DFT results

Formula, Space group, Method, Result, measured
Tl₅O₂I, P2₁/m, hybrid DFT (HSE06), computed minimum direct energy gap 1.52 eV, -
gamma-CuI, F4̄3m, HSE06+D3, computed minimum direct energy gap 2.74 eV; D_calc 5.96 g cm⁻³; energy above the lowest-energy combination of other phases -55 meV per atom, "band gap = 3.1 eV (γ, direct), density = 5.63 g/cm³ (298 K)"
PbTa2O6, P-31m, hybrid DFT (HSE06), computed minimum direct energy gap 4.50 eV; computed energy gap including spin-orbit interaction 3.66 eV; D_calc 8.38 g cm⁻³; energy above the lowest-energy combination of other phases 14 meV per atom, -
Y2AlO3Cl3, C2/m, hybrid DFT (HSE06), computed minimum direct energy gap 5.32 eV, -